Crystal & System & Functional & Remark & Adsorption energy relative to that on the clean surface (positive = destabilized) [eV] \\
\hline
CH3CH2OH on Mo(110) with 1.7 preadsorbed C6H6 per nm² & 1.75 nm² of surface per periodic cell & rev-vdW-DF2 & this method missed its lab check on clean surfaces; the clean surface's cell may differ in width & 0.18 \\
COOH adsorbed on Ru(10-15) precovered with 1.2 dmbd per nm² & 1.69 nm² cell, dmbd: 2,3-dimethylbutadiene & rev-vdW-DF2 & this method missed its lab check on clean surfaces; the clean surface's cell may differ in width & -0.06 \\
(CH3)3CNH2_ad on the rhodium (111) facet already bearing Cp ligands at a surface density of 1.9 nm⁻² & 1.57 nm² of surface per periodic cell & r2SCAN+rVV10//rev-vdW-DF2 & the same calculation in rev-vdW-DF2 missed its lab check on clean surfaces; the slab's lower magnetic state isn't used; the clean surface's cell may differ in width & 0.22 \\
atomic H adsorbed on Ir(211) precovered with 2.2 hfac per nm² & 1.82 nm² cell, hfac: hexafluoroacetylacetonate & optB88-vdW//rev-vdW-DF2 & the same calculation in rev-vdW-DF2 missed its lab check on clean surfaces; the clean surface's cell may differ in width & 0.19 \\